Relaxed structures from a DFT study of SiF4 adsorbed on Si(110), with one H on each top Si atom

They can include metastable forms and reference structures, such as a clean host or a free molecule. Learned potentials proposed many of the starting structures, and made any amorphous part.

A slab (F4H24Si61), relaxed in r2SCAN+rVV10 with the first 24 atoms held:
89
Lattice="11.531 0 0 0 10.8715 0 0 0 27" pbc="T T F"
H 0 0.874 5
H 3.844 0.874 5
H 7.687 0.874 5
H 1.922 3.203 5
H 5.766 3.203 5
H 9.609 3.203 5
H 0 6.309 5
H 3.844 6.309 5
H 7.687 6.309 5
H 1.922 8.639 5
H 5.766 8.639 5
H 9.609 8.639 5
Si 0 0 6.214
Si 3.844 0 6.214
Si 7.687 0 6.214
Si 1.922 4.077 6.214
Si 5.766 4.077 6.214
Si 9.609 4.077 6.214
Si 0 5.436 6.214
Si 3.844 5.436 6.214
Si 7.687 5.436 6.214
Si 1.922 9.513 6.214
Si 5.766 9.513 6.214
Si 9.609 9.513 6.214
Si 0 1.359 8.128
Si 3.844 1.359 8.129
Si 7.687 1.359 8.129
Si 1.922 2.718 8.129
Si 5.765 2.718 8.129
Si 9.61 2.717 8.128
Si 0 6.795 8.129
Si 3.844 6.795 8.128
Si 7.687 6.796 8.126
Si 1.922 8.154 8.129
Si 5.765 8.155 8.129
Si 9.609 8.155 8.129
Si 0 0.001 10.048
Si 3.844 0.002 10.05
Si 7.687 0.002 10.05
Si 1.922 4.076 10.049
Si 5.765 4.076 10.049
Si 9.61 4.076 10.046
Si 0 5.435 10.048
Si 3.843 5.435 10.046
Si 7.687 5.434 10.04
Si 1.922 9.514 10.049
Si 5.765 9.514 10.048
Si 9.609 9.515 10.048
Si 0 1.358 11.969
Si 3.845 1.36 11.972
Si 7.686 1.36 11.972
Si 1.922 2.717 11.97
Si 5.766 2.723 11.975
Si 9.609 2.719 11.967
Si 0 6.794 11.968
Si 3.843 6.793 11.965
Si 7.688 6.796 11.953
Si 1.922 8.154 11.967
Si 5.764 8.153 11.966
Si 9.61 8.155 11.967
Si 1.922 4.086 13.879
Si 5.763 4.095 13.888
Si 9.611 4.084 13.879
Si 0 5.428 13.88
Si 3.839 5.435 13.881
Si 7.692 5.428 13.858
Si 1.921 9.52 13.879
Si 5.767 9.516 13.88
Si 9.608 9.518 13.881
Si 3.845 10.86 13.88
Si 7.687 10.861 13.881
Si 11.53 10.861 13.879
H 7.705 6.342 15.043
H 3.846 0.861 15.094
H 7.686 0.863 15.095
H 11.53 0.863 15.092
H 1.923 3.213 15.093
H 5.774 3.222 15.101
H 9.604 3.208 15.09
H 3.826 6.318 15.085
H 11.529 6.302 15.093
H 1.921 8.646 15.092
H 5.768 8.639 15.092
H 9.607 8.642 15.093
F 5.79 5.751 17.076
F 8.076 4.631 17.275
F 7.855 7.155 17.619
Si 7.162 5.773 17.82
F 6.916 5.543 19.343

A slab (F4H24Si61), relaxed in r2SCAN+rVV10 with the first 24 atoms held:
89
Lattice="11.531 0 0 0 10.8715 0 0 0 27" pbc="T T F"
H 0 0.874 5
H 3.844 0.874 5
H 7.687 0.874 5
H 1.922 3.203 5
H 5.766 3.203 5
H 9.609 3.203 5
H 0 6.309 5
H 3.844 6.309 5
H 7.687 6.309 5
H 1.922 8.639 5
H 5.766 8.639 5
H 9.609 8.639 5
Si 0 0 6.214
Si 3.844 0 6.214
Si 7.687 0 6.214
Si 1.922 4.077 6.214
Si 5.766 4.077 6.214
Si 9.609 4.077 6.214
Si 0 5.436 6.214
Si 3.844 5.436 6.214
Si 7.687 5.436 6.214
Si 1.922 9.513 6.214
Si 5.766 9.513 6.214
Si 9.609 9.513 6.214
Si 0 1.359 8.129
Si 3.843 1.359 8.129
Si 7.687 1.359 8.129
Si 1.922 2.718 8.128
Si 5.765 2.717 8.127
Si 9.609 2.718 8.129
Si 0 6.795 8.129
Si 3.843 6.795 8.129
Si 7.687 6.796 8.128
Si 1.922 8.154 8.129
Si 5.765 8.154 8.129
Si 9.609 8.154 8.129
Si 0 0 10.048
Si 3.843 0 10.048
Si 1.921 4.078 10.046
Si 5.765 4.079 10.043
Si 9.609 4.077 10.048
Si 0 5.437 10.048
Si 3.843 5.437 10.049
Si 7.688 5.437 10.046
Si 1.922 9.512 10.049
Si 5.764 9.511 10.05
Si 9.609 9.513 10.047
Si 7.687 10.87 10.048
Si -0.001 1.359 11.967
Si 3.842 1.36 11.967
Si 7.687 1.358 11.967
Si 1.921 2.719 11.965
Si 5.765 2.717 11.958
Si 9.608 2.719 11.968
Si 0 6.796 11.969
Si 3.843 6.791 11.974
Si 7.688 6.795 11.966
Si 1.923 8.154 11.97
Si 5.764 8.153 11.971
Si 9.609 8.155 11.968
Si 1.917 4.079 13.88
Si 5.769 4.088 13.863
Si 9.608 4.086 13.879
Si 0 5.428 13.878
Si 3.84 5.42 13.886
Si 7.689 5.432 13.878
Si 1.923 9.524 13.88
Si 5.765 9.522 13.881
Si 9.608 9.523 13.879
Si -0.001 10.865 13.879
Si 3.845 10.867 13.88
Si 7.686 10.866 13.881
H -0.001 0.867 15.091
H 3.845 0.872 15.093
H 7.684 0.869 15.093
H 1.903 3.196 15.084
H 5.782 3.186 15.058
H 9.606 3.213 15.093
H 0.001 6.301 15.092
H 3.846 6.293 15.099
H 7.686 6.308 15.087
H 5.764 8.649 15.095
H 9.608 8.649 15.092
H 1.924 8.651 15.094
F 3.81 3.787 17.088
F 5.961 5.156 17.194
F 6.004 2.665 17.761
Si 5.165 3.977 17.838
F 4.876 4.315 19.333

A slab (F4H24Si61), relaxed in r2SCAN+rVV10 with the first 24 atoms held:
89
Lattice="11.531 0 0 0 10.8715 0 0 0 27" pbc="T T F"
H 0 0.874 5
H 3.844 0.874 5
H 7.687 0.874 5
H 1.922 3.203 5
H 5.766 3.203 5
H 9.609 3.203 5
H 0 6.309 5
H 3.844 6.309 5
H 7.687 6.309 5
H 1.922 8.639 5
H 5.766 8.639 5
H 9.609 8.639 5
Si 0 0 6.214
Si 3.844 0 6.214
Si 7.687 0 6.214
Si 1.922 4.077 6.214
Si 5.766 4.077 6.214
Si 9.609 4.077 6.214
Si 0 5.436 6.214
Si 3.844 5.436 6.214
Si 7.687 5.436 6.214
Si 1.922 9.513 6.214
Si 5.766 9.513 6.214
Si 9.609 9.513 6.214
Si 0.001 1.359 8.128
Si 3.844 1.359 8.129
Si 7.687 1.359 8.129
Si 1.922 2.718 8.129
Si 5.765 2.717 8.129
Si 9.61 2.717 8.128
Si 0 6.795 8.129
Si 3.844 6.795 8.129
Si 7.687 6.797 8.125
Si 1.922 8.154 8.129
Si 5.765 8.155 8.129
Si 9.61 8.155 8.129
Si 0.001 0.001 10.048
Si 3.844 0.002 10.05
Si 7.687 0.002 10.05
Si 1.922 4.076 10.049
Si 5.765 4.076 10.049
Si 9.61 4.076 10.047
Si 0 5.435 10.048
Si 3.844 5.435 10.047
Si 7.688 5.433 10.038
Si 1.922 9.514 10.049
Si 5.765 9.514 10.048
Si 9.61 9.515 10.048
Si 7.688 6.797 11.95
Si 0 1.359 11.969
Si 3.846 1.36 11.971
Si 7.687 1.36 11.972
Si 1.922 2.718 11.97
Si 5.767 2.723 11.974
Si 9.609 2.719 11.969
Si 0 6.794 11.968
Si 3.843 6.793 11.967
Si 1.922 8.153 11.968
Si 5.765 8.153 11.966
Si 9.61 8.154 11.966
Si 1.923 4.086 13.881
Si 5.765 4.094 13.886
Si 9.611 4.085 13.881
Si 0 5.429 13.881
Si 3.841 5.434 13.883
Si 7.691 5.429 13.854
Si 1.922 9.52 13.879
Si 5.767 9.516 13.88
Si 9.608 9.517 13.88
Si 3.846 10.86 13.88
Si 7.688 10.861 13.882
Si 11.53 10.861 13.879
H 7.702 6.349 15.033
H 3.847 0.861 15.094
H 7.686 0.862 15.096
H 11.529 0.863 15.093
H 1.923 3.212 15.094
H 5.778 3.22 15.099
H 9.6 3.211 15.092
H -0.001 6.303 15.094
H 3.832 6.315 15.088
H 1.922 8.646 15.092
H 5.768 8.639 15.092
H 9.607 8.642 15.093
F 5.882 5.688 17.097
F 8.301 4.906 17.346
F 7.74 7.396 17.503
Si 7.242 5.951 17.817
F 7.037 5.807 19.357

A slab (F4H24Si61), relaxed in r2SCAN+rVV10 with the first 24 atoms held:
89
Lattice="11.531 0 0 0 10.8715 0 0 0 27" pbc="T T F"
H 0 0.874 5
H 3.844 0.874 5
H 7.687 0.874 5
H 1.922 3.203 5
H 5.766 3.203 5
H 9.609 3.203 5
H 0 6.309 5
H 3.844 6.309 5
H 7.687 6.309 5
H 1.922 8.639 5
H 5.766 8.639 5
H 9.609 8.639 5
Si 0 0 6.214
Si 3.844 0 6.214
Si 7.687 0 6.214
Si 1.922 4.077 6.214
Si 5.766 4.077 6.214
Si 9.609 4.077 6.214
Si 0 5.436 6.214
Si 3.844 5.436 6.214
Si 7.687 5.436 6.214
Si 1.922 9.513 6.214
Si 5.766 9.513 6.214
Si 9.609 9.513 6.214
Si 0 1.359 8.129
Si 3.844 1.359 8.129
Si 7.688 1.359 8.129
Si 1.922 2.717 8.128
Si 5.766 2.717 8.129
Si 9.609 2.718 8.129
Si 0 6.795 8.129
Si 3.844 6.797 8.125
Si 7.688 6.795 8.129
Si 1.921 8.155 8.129
Si 5.766 8.155 8.129
Si 9.609 8.154 8.129
Si 0 0.001 10.048
Si 3.844 0.002 10.05
Si 7.688 0.002 10.049
Si 1.921 4.076 10.047
Si 5.766 4.076 10.048
Si 9.609 4.076 10.049
Si 0 5.435 10.048
Si 3.844 5.434 10.038
Si 7.688 5.435 10.047
Si 1.922 9.514 10.048
Si 5.766 9.514 10.048
Si 9.609 9.513 10.049
Si 0.001 1.359 11.969
Si 3.845 1.36 11.971
Si 7.686 1.36 11.971
Si 1.922 2.719 11.968
Si 5.765 2.722 11.973
Si 9.609 2.718 11.97
Si 0 6.794 11.968
Si 3.844 6.796 11.951
Si 7.688 6.793 11.967
Si 1.921 8.154 11.966
Si 5.767 8.153 11.966
Si 9.609 8.153 11.968
Si 1.921 4.085 13.881
Si 5.767 4.093 13.885
Si 9.609 4.086 13.88
Si 0 5.428 13.881
Si 3.841 5.428 13.855
Si 7.69 5.433 13.882
Si 1.923 9.517 13.88
Si 5.764 9.516 13.88
Si 9.61 9.52 13.879
Si 0.002 10.861 13.879
Si 3.844 10.861 13.881
Si 7.686 10.86 13.88
H 3.831 6.346 15.037
H 0.002 0.863 15.093
H 3.845 0.862 15.095
H 7.684 0.862 15.094
H 1.93 3.21 15.091
H 5.754 3.217 15.097
H 9.609 3.212 15.094
H 0.002 6.303 15.094
H 7.699 6.315 15.088
H 1.925 8.642 15.093
H 5.764 8.639 15.092
H 9.61 8.646 15.092
F 5.681 5.616 17.087
F 3.258 4.851 17.339
F 3.842 7.334 17.533
Si 4.328 5.88 17.82
F 4.542 5.709 19.356
